Computed values

formula & space group & system & functional & remark & surface energy [J/m2] \\
\hline
Ag1 In1 Ti1 & C2/m & (100) surface plane, 21.4 Å film & HSE12 & doubtful: it includes the strain energy of another functional's geometry & 1.07 \\
Cu1 In2 Pd3 & P4/mmm & (110) surface plane, 6.9 Å film & PBEsol & - & 1.04 \\
Ru6 Si1 V5 & Cmmm & (010) surface plane, 6.3 Å film & r2SCAN & - & 2.71 \\
Ge2 Pd2 Pt1 & Cmc21 & (100) surface plane, 7.6 Å film & r2SCAN & - & 1.21 \\
Hf3 Si1 & I4/mmm & (100) surface plane, 4.1 Å film & PBEsol & - & 1.71 \\
In2 Mg4 N1 & I41/amd & (110) surface plane, 7.7 Å film & MACE-MPA-0 (machine-learned potential) & - & 0.83 \\
Au1 Rb1 Se3 U1 & Cmcm & (110) surface plane, 7.9 Å film & PET-OMat-S (machine-learned potential) & - & 0.38 \\
As1 Rh1 Sr1 & P63/mmc & (11-20) surface plane, 4.2 Å film & HSE06 & doubtful: it includes the strain energy of another functional's geometry & 0.91 \\
Mn1 Ni3 & R-3m & (0001) surface plane, 4.0 Å film & r2SCAN & - & 2.09 \\
Ba1 P1 Pd1 & I41md & (100) surface plane, 4.4 Å film & WC & doubtful: it includes the strain energy of another functional's geometry & 0.89 \\
As1 Sn1 & P63/mmc & (10-10) surface plane, 13.7 Å film & r2SCAN & - & 0.51 \\
C1 N2 Zn1 & I-42d & (110) surface plane, 6.2 Å film & HSE06 & - & 0.32 \\
Ca4Pt2Pd & R-3m & (10-11) surface, 8.3 Å film & MS1 & - & 0.87 \\
Ga2 O7 Ti2 & P21/c & (010) surface plane, 14.7 Å film & HSEsol & doubtful: it includes the strain energy of another functional's geometry & 1.05 \\
Sc3 Te4 & C2/m & (001) surface plane, 18.8 Å film & vdW-DF2 & doubtful: it includes the strain energy of another functional's geometry & 0.93 \\
CoGe & Pnma & (001) surface, 9.1 Å film & optB86b-vdW & doubtful: it includes the strain energy of another functional's geometry & 2.08 \\
La2 Pd1 Ru1 & Fm-3m & (110) surface plane, 10.1 Å film & r²SCAN+SOC & doubtful: it includes the strain energy of another functional's geometry & 0.78 \\
Ga3NAsSb & Imm2 & (100) surface, 7.5 Å film & r²SCAN+SOC & doubtful: it includes the strain energy of another functional's geometry & 0.38 \\
Ge3 Mo2 & C2/m & (001) surface plane, 8.0 Å film & PBEsol & - & 1.69 \\
Mo1 Pd1 V2 & P4/mmm & (110) surface plane, 10.8 Å film & r²SCAN+SOC & - & 2.29 \\
IrRhZnSn & F-43m & (110) surface, 8.8 Å film & r²SCAN+SOC & doubtful: it includes the strain energy of another functional's geometry & 1.29 \\
La1 Mg1 Sn1 & I4/mmm & (100) surface plane, 6.8 Å film & HSE06 & doubtful: it includes the strain energy of another functional's geometry & 1.11 \\
Co1 Ga5 Ir6 & Immm & (001) surface plane, 12.7 Å film & PBEsol & - & 1.52 \\
orthorhombic LaTiO3 & Pnma & (100) surface, 11.2 Å film & r2SCAN & - & 1.26 \\
Ca8 Mg2 Rh1 & C2/m & (001) surface plane, 13.4 Å film & HSE06 & doubtful: it includes the strain energy of another functional's geometry & 0.50 \\
In3 Mg8 & C2/m & (110) surface plane, 8.1 Å film & PBEsol & - & 0.80 \\
Co1 Ni1 & Pnma & (100) surface plane, 8.5 Å film & EAM (force field) & - & 1.97 \\
Co1 Hf1 Si2 Zr1 & C2/m & (010) surface plane, 5.8 Å film & BEEF-vdW & doubtful: it includes the strain energy of another functional's geometry & 2.58 \\
Ti3Cu2Al4 & C2/m & (010) surface, 4.2 Å film & PET-MAD-S 1.6 (machine-learned potential) & - & 1.68 \\
C5 Hf4 Ti1 & I4/m & (100) surface plane, 3.6 Å film & HSE06 & doubtful: it includes the strain energy of another functional's geometry & 2.62 \\
Al3 Ga1 In1 Sb5 & Imm2 & (010) surface plane, 6.6 Å film & mBEEF & doubtful: it includes the strain energy of another functional's geometry & 0.62 \\
ilmenite-type CoTiO3 & - & (0001) surface plane, 9.2 Å film & rigid-ion Morse (force field) & - & 0.98 \\